When an O atom (bonded to 1 In, 1 Ga and 1 Zn; 2.81 Å from the defect) at an O vacancy (charge +2; the missing O was bonded to 1 Ga and 2 Zn; nearest metals Zn at 2.2 Å, Ga at 2.5 Å, Zn at 2.8 Å, Ga at 3.1 Å and Ga at 3.5 Å) in amorphous InGaZnO₄ is calculated with HSE06 on r2SCAN geometries (remark: such values missed their lab check; a learned potential made the glass), the ¹⁷O quadrupolar coupling constant C_Q is 2.89 MHz.
When an O atom (bonded to 3 In; 3.11 Å from the defect) at an O vacancy holding two H (charge 0; as two H on metals; the missing O was bonded to 4 In and 1 Zn; nearest metals Zn at 1.7 Å, In at 2.4 Å, In at 2.6 Å, In at 2.7 Å and In at 2.7 Å) in amorphous oxide of In and Zn in the atomic ratio 5:1 is calculated with DFT-r2SCAN (remark: such values missed their lab check; a learned potential made the glass), the ¹⁷O quadrupolar coupling constant C_Q is 5.85 MHz and the EFG asymmetry parameter η is 0.54.
When an O atom (bonded to 1 Ga and 3 Zn; 2.66 Å from the defect) at interstitial H (charge -1; as H on metal; nearest metals Zn at 1.8 Å, In at 1.9 Å, Zn at 2.5 Å, In at 2.7 Å and Ga at 3.3 Å) in amorphous oxide with a metal composition of In:Ga:Zn = 3:1:2 is calculated with HSE06 on r2SCAN geometries (remark: such values missed their lab check; a learned potential made the glass; usually not the lowest form at this charge; includes a lasting rearrangement of the glass), the ¹⁷O quadrupolar coupling constant C_Q is -2.44 MHz.
When an O atom (bonded to 1 Ga and 3 Zn; 3.14 Å from the defect) at an O vacancy (charge 0; the missing O was bonded to 2 Ga and 2 Zn; nearest metals Ga at 1.6 Å, Ga at 1.7 Å, Zn at 2.6 Å, Zn at 2.8 Å and Zn at 3.3 Å) in amorphous Ga-Zn oxide (Ga:Zn = 1:2) is calculated with LAK on r2SCAN geometries (remark: such values missed their lab check; a learned potential made the glass; includes a lasting rearrangement of the glass), the ¹⁷O quadrupolar coupling constant C_Q is 2.84 MHz.
When an O atom (bonded to 3 In and 1 Zn at 2.06 to 2.34 Å) in amorphous oxide with a metal composition of In:Ga:Zn = 4:1:1 (pristine structure from quench run 3) is calculated with r2SCAN with semicore states (remark: such values missed their lab check; a learned potential made the glass; the sign means little, as η is near 1), the ¹⁷O quadrupolar coupling constant C_Q is -2.00 MHz.
When an O atom (bonded to 2 In and 2 Zn at 2.00 to 2.32 Å) in amorphous In-Zn oxide (In:Zn = 1:1) (defect-free, quenched sample 2) is calculated with DFT-r2SCAN (remark: such values missed their lab check; a learned potential made the glass), the ¹⁷O quadrupolar coupling constant C_Q is -2.45 MHz and the EFG asymmetry parameter η is 0.26.
We ran HSE06 on r2SCAN geometries on an O atom (bonded to 4 In; 3.48 Å from the defect) at interstitial H (charge -1; as H on metal; nearest metals In at 1.8 Å, In at 2.0 Å, Ga at 3.3 Å, Ga at 3.4 Å and Ga at 3.5 Å) in amorphous oxide of In and Ga in the atomic ratio 3:1 (remark: such values missed their lab check; a learned potential made the glass; usually not the lowest form at this charge; includes a lasting rearrangement of the glass) and found that its ¹⁷O quadrupolar coupling constant C_Q is 2.53 MHz.
When an O atom (bonded to 2 Ga and 1 Zn; 3.98 Å from the defect) at interstitial H (charge +1; as a hydroxyl; nearest metals Zn at 2.3 Å, Ga at 2.4 Å, Ga at 2.7 Å, Zn at 2.8 Å and Zn at 3.2 Å) in amorphous oxide with a metal composition of In:Ga:Zn = 1:1:4 is calculated with LAK on r2SCAN geometries (remark: such values missed their lab check; a learned potential made the glass; includes a lasting rearrangement of the glass), the ¹⁷O quadrupolar coupling constant C_Q is 4.75 MHz.
We ran LAK on r2SCAN geometries on an O atom (of a hydroxyl; neighbours Zn at 2.02 Å (which has 4 O), In at 2.21 Å (6 O), Zn at 2.26 Å (5 O); H at 0.970 Å; 0.97 Å from the defect) at interstitial H (charge +1; as a hydroxyl; nearest metals Zn at 2.5 Å, Zn at 2.7 Å, Zn at 2.8 Å, In at 2.9 Å and Ga at 3.6 Å) in amorphous oxide with a metal composition of In:Ga:Zn = 4:2:3 (remark: such values missed their lab check; a learned potential made the glass) and found that its ¹⁷O quadrupolar coupling constant C_Q is -6.68 MHz and its EFG asymmetry parameter η is 0.48.
We ran r2SCAN with semicore states on an O atom (bonded to 4 Zn at 1.96 to 2.00 Å) in amorphous oxide of In and Zn in the atomic ratio 1:3 (pristine structure from quench run 4) (remark: such values missed their lab check; a learned potential made the glass) and found that its ¹⁷O quadrupolar coupling constant C_Q is -3.66 MHz.
We ran HSE06 on r2SCAN geometries on an O atom (bonded to 3 Zn; 1.79 Å from the defect) at interstitial H (charge -1; as a hydroxyl; nearest metals Ga at 2.4 Å, Zn at 2.5 Å, Zn at 2.5 Å, Zn at 2.6 Å and Zn at 3.0 Å) in amorphous oxide of Ga and Zn in the atomic ratio 1:5 (remark: such values missed their lab check; a learned potential made the glass; it may ionize in a larger cell; metals trap two of the electrons, and in HSE06 such forms are almost never as stable as charge +1; includes a lasting rearrangement of the glass) and found that its ¹⁷O quadrupolar coupling constant C_Q is 3.65 MHz.
We ran LAK on r2SCAN geometries on an O atom (bonded to 2 Ga and 2 Zn; to 2 Ga and 1 Zn without the defect; 2.59 Å from the defect) at an O vacancy holding one H (charge +1; as H on metal; the missing O was bonded to 2 Ga and 1 Zn; nearest metals Zn at 1.9 Å, Ga at 2.1 Å, Ga at 2.2 Å, Ga at 3.2 Å and Zn at 3.2 Å) in amorphous oxide of Ga and Zn in the atomic ratio 1:1 (remark: such values missed their lab check; a learned potential made the glass) and found that its ¹⁷O quadrupolar coupling constant C_Q is 2.17 MHz.
We ran HSE06 on r2SCAN geometries on an O atom (bonded to 1 In and 1 Ga; to 2 In and 1 Ga without the defect; 3.52 Å from the defect) at an O vacancy (charge 0; the missing O was bonded to 4 In; nearest metals In at 1.7 Å, In at 2.1 Å, In at 2.5 Å, In at 2.6 Å and Ga at 3.8 Å) in amorphous In-Ga oxide (In:Ga = 1:1) (remark: such values missed their lab check; a learned potential made the glass; includes a lasting rearrangement of the glass) and found that its ¹⁷O quadrupolar coupling constant C_Q is -5.19 MHz.
When an O atom (bonded to 3 In and 1 Zn; 3.85 Å from the defect) at an O vacancy holding one H (charge +1; as H on metal; the missing O was bonded to 3 In and 1 Zn; nearest metals Zn at 2.1 Å, In at 2.1 Å, In at 2.6 Å, In at 3.1 Å and In at 3.2 Å) in amorphous oxide of In and Zn in the atomic ratio 1:2 is calculated with LAK on r2SCAN geometries (remark: such values missed their lab check; a learned potential made the glass), the ¹⁷O quadrupolar coupling constant C_Q is 4.44 MHz.
We ran DFT-r2SCAN on an O atom (bonded to 1 In and 2 Ga; 3.22 Å from the defect) at interstitial H (charge +1; as a hydroxyl; nearest metals Ga at 2.3 Å, Zn at 2.5 Å, Zn at 2.9 Å, In at 3.0 Å and In at 3.1 Å) in amorphous In-Ga-Zn oxide (In:Ga:Zn = 2:2:1) (remark: such values missed their lab check; a learned potential made the glass) and found that its ¹⁷O quadrupolar coupling constant C_Q is -4.04 MHz and its EFG asymmetry parameter η is 0.89.
We ran r2SCAN with semicore states on an O atom (bonded to 1 In, 1 Ga and 1 Zn at 1.81 to 2.13 Å) in amorphous oxide with a metal composition of In:Ga:Zn = 3:2:1 (pristine structure from quench run 2) (remark: such values missed their lab check; a learned potential made the glass) and found that its ¹⁷O quadrupolar coupling constant C_Q is -5.20 MHz.
We ran HSE06 on r2SCAN geometries on an O atom (bonded to 2 In and 1 Ga; 2.55 Å from the defect) at an O vacancy holding one H (charge -1; as H on metal; the missing O was bonded to 1 In and 2 Ga; nearest metals Ga at 2.0 Å, In at 2.1 Å, Ga at 2.2 Å, Ga at 2.6 Å and Ga at 3.4 Å) in amorphous oxide with a metal composition of In:Ga:Zn = 2:3:1 (remark: such values missed their lab check; a learned potential made the glass; it may ionize in a larger cell; metals trap two of the electrons, and in HSE06 such forms are almost never as stable as charge +1) and found that its ¹⁷O quadrupolar coupling constant C_Q is 5.23 MHz.
We ran LAK on r2SCAN geometries on an O atom (bonded to 2 In and 1 Ga; 3.13 Å from the defect) at an O vacancy holding two H (charge +2; as one H on metal and a hydroxyl; the missing O was bonded to 3 In; nearest metals In at 1.8 Å, In at 2.3 Å, In at 2.3 Å, In at 3.2 Å and In at 3.6 Å) in amorphous oxide with a metal composition of In:Ga:Zn = 10:1:1 (remark: such values missed their lab check; a learned potential made the glass) and found that its ¹⁷O quadrupolar coupling constant C_Q is 4.14 MHz.
We ran LAK on r2SCAN geometries on an O atom (bonded to 1 In, 1 Ga and 2 Zn; to 1 In, 1 Ga and 1 Zn without the defect; 2.50 Å from the defect) at an O vacancy holding two H (charge 0; as two H on metals; the missing O was bonded to 1 In, 1 Ga and 1 Zn; nearest metals Zn at 1.5 Å, Ga at 2.0 Å, In at 2.2 Å, Ga at 2.8 Å and Zn at 3.7 Å) in amorphous In-Ga-Zn oxide (In:Ga:Zn = 2:1:1) (remark: such values missed their lab check; a learned potential made the glass) and found that its ¹⁷O quadrupolar coupling constant C_Q is -2.89 MHz.
When an O atom (bonded to 1 In, 1 Ga and 1 Zn; 3.58 Å from the defect) at an O vacancy holding two H (charge +2; as one H on metal and a hydroxyl; the missing O was bonded to 2 In and 2 Zn; nearest metals In at 2.2 Å, In at 2.6 Å, Zn at 2.7 Å, Zn at 3.0 Å and In at 3.8 Å) in amorphous oxide with a metal composition of In:Ga:Zn = 2:1:2 is calculated with HSE06 on r2SCAN geometries (remark: such values missed their lab check; a learned potential made the glass; the structure isn't a minimum in HSE06), the ¹⁷O quadrupolar coupling constant C_Q is 5.02 MHz.
When an O atom (bonded to 1 In and 3 Zn; 3.11 Å from the defect) at an O vacancy (charge +2; the missing O was bonded to 4 In; nearest metals In at 1.7 Å, In at 2.1 Å, In at 2.3 Å, In at 2.5 Å and Zn at 3.2 Å) in amorphous oxide with a metal composition of In:Ga:Zn = 5:1:6 is calculated with HSE06 on r2SCAN geometries (remark: such values missed their lab check; a learned potential made the glass; includes a lasting rearrangement of the glass), the ¹⁷O quadrupolar coupling constant C_Q is 3.81 MHz.
When an O atom (bonded to 4 In; 3.23 Å from the defect) at interstitial H (charge -1; as a hydroxyl; nearest metals In at 2.5 Å, Ga at 2.5 Å, In at 2.6 Å, In at 2.6 Å and In at 2.9 Å) in amorphous In-Ga oxide (In:Ga = 2:1) is calculated with DFT-r2SCAN (remark: such values missed their lab check; a learned potential made the glass; it may ionize in a larger cell; metals trap two of the electrons, and in HSE06 such forms are almost never as stable as charge +1; includes a lasting rearrangement of the glass), the ¹⁷O quadrupolar coupling constant C_Q is 3.73 MHz and the EFG asymmetry parameter η is 0.08.
When an O atom (bonded to 3 Ga; 3.50 Å from the defect) at interstitial H (charge -1; as a hydroxyl; nearest metals Ga at 2.0 Å, Ga at 2.5 Å, Ga at 2.5 Å, Ga at 3.1 Å and Ga at 3.7 Å) in amorphous Ga₂O₃ is calculated with LAK on r2SCAN geometries (remark: such values missed their lab check; a learned potential made the glass; metals trap two of the electrons, and in HSE06 such forms are almost never as stable as charge +1), the ¹⁷O quadrupolar coupling constant C_Q is 4.89 MHz.
We ran LAK on r2SCAN geometries on an O atom (bonded to 1 In, 1 Ga and 1 Zn at 1.79 to 2.11 Å) in amorphous oxide with a metal composition of In:Ga:Zn = 1:2:1 (pristine structure from quench run 1) (remark: such values missed their lab check; a learned potential made the glass) and found that its ¹⁷O quadrupolar coupling constant C_Q is 5.62 MHz.
We ran LAK on r2SCAN geometries on an O atom (bonded to 3 In; 3.96 Å from the defect) at interstitial H (charge -1; as H on metal; nearest metals In at 2.0 Å, In at 2.0 Å, In at 2.6 Å, In at 2.8 Å and In at 3.4 Å) in amorphous In₂O₃ (remark: such values missed their lab check; a learned potential made the glass; usually not the lowest form at this charge) and found that its ¹⁷O quadrupolar coupling constant C_Q is 3.15 MHz.
When an O atom (bonded to 4 Zn at 1.95 to 2.01 Å) in amorphous oxide with a metal composition of In:Ga:Zn = 1:3:6 (pristine structure from quench run 1) is calculated with HSE06 on r2SCAN geometries (remark: such values missed their lab check; a learned potential made the glass), the ¹⁷O quadrupolar coupling constant C_Q is 1.65 MHz.
We ran DFT-r2SCAN on an O atom (bonded to 1 In, 1 Ga and 1 Zn; 2.85 Å from the defect) at an O vacancy (charge +2; the missing O was bonded to 1 In, 1 Ga and 2 Zn; nearest metals Zn at 2.1 Å, Zn at 2.1 Å, In at 2.4 Å, Ga at 2.6 Å and In at 3.0 Å) in amorphous oxide with a metal composition of In:Ga:Zn = 2:1:3 (remark: such values missed their lab check; a learned potential made the glass) and found that its ¹⁷O quadrupolar coupling constant C_Q is 6.29 MHz and its EFG asymmetry parameter η is 0.19.
When an O atom (bonded to 3 In and 1 Zn at 1.98 to 2.26 Å) in amorphous oxide with a metal composition of In:Ga:Zn = 5:1:3 (pristine structure from quench run 4) is calculated with r2SCAN with semicore states (remark: such values missed their lab check; a learned potential made the glass), the ¹⁷O quadrupolar coupling constant C_Q is 2.38 MHz.
We ran HSE06 on r2SCAN geometries on an O atom (bonded to 2 Ga and 1 Zn; 3.46 Å from the defect) at an O vacancy (charge +2; the missing O was bonded to 2 Ga and 1 Zn; nearest metals Zn at 1.9 Å, Ga at 2.2 Å, Zn at 2.5 Å, Zn at 2.6 Å and Ga at 2.9 Å) in amorphous oxide with a metal composition of In:Ga:Zn = 1:1:2 (remark: such values missed their lab check; a learned potential made the glass; includes a lasting rearrangement of the glass) and found that its ¹⁷O quadrupolar coupling constant C_Q is 5.66 MHz.
We ran LAK on r2SCAN geometries on an O atom (bonded to 1 In, 2 Ga and 1 Zn; 2.96 Å from the defect) at an O vacancy holding one H (charge +1; as H on metal; the missing O was bonded to 2 In and 1 Ga; nearest metals Ga at 1.8 Å, In at 2.1 Å, In at 2.2 Å, Ga at 3.1 Å and Ga at 3.2 Å) in amorphous oxide with a metal composition of In:Ga:Zn = 1:3:2 (remark: such values missed their lab check; a learned potential made the glass) and found that its ¹⁷O quadrupolar coupling constant C_Q is -1.37 MHz.
We ran LAK on r2SCAN geometries on an O atom (bonded to 1 In and 3 Zn; 2.71 Å from the defect) at interstitial H (charge -1; as H on metal; nearest metals Zn at 1.7 Å, Zn at 1.9 Å, In at 2.5 Å, Zn at 2.6 Å and Zn at 2.7 Å) in amorphous oxide of In and Zn in the atomic ratio 1:5 (remark: such values missed their lab check; a learned potential made the glass; usually not the lowest form at this charge) and found that its ¹⁷O quadrupolar coupling constant C_Q is -2.10 MHz.